DFT results

V_O–NH complex near the a-SiO2/a-InGaZnO4 interface (model 2), 1.3 Å into the amorphous InGaZnO4 from interface 2 by r²SCAN (remark: one site in one model; a lower structure may be missing; the passivant doesn't stay bonded at the defect; the defect moves or rebonds away from this site; includes a wider rearrangement of the stack; an unsure charge correction; not checked against measurements) → binding energy (positive if bound) relative to a free NH radical (Fermi level at mid-gap of amorphous InGaZnO4) 3.91 eV
V_O+NH near the interface of amorphous HfO2 on amorphous SiO2, 0.3 Å into the amorphous HfO2 from interface 1 by HISS (remark: one site in one model; a lower structure may be missing; not checked against measurements) → binding energy (positive if bound) relative to a free NH radical (charge +2 before and after) 1.86 eV, binding energy (positive if bound) relative to a free NH radical (Fermi level at the VBM of amorphous HfO2) 1.86 eV, binding energy (positive if bound) relative to a free NH radical (Fermi level at mid-gap of amorphous HfO2) 5.10 eV
V_O+NH near the interface of amorphous Al2O3 on amorphous SiO2, 0.6 Å into the amorphous Al2O3 from interface 1 by r²SCAN (remark: one site in one model; not checked against measurements) → binding energy (positive if bound) relative to a free NH radical (charge +1 before and after) 5.32 eV, binding energy (positive if bound) relative to a free NH radical (charge 0 before and after) 6.14 eV, binding energy (positive if bound) relative to a free NH radical (Fermi level at mid-gap of amorphous Al2O3) 6.14 eV, binding energy (positive if bound) relative to a free NH radical (Fermi level at the CBM of amorphous Al2O3) 6.14 eV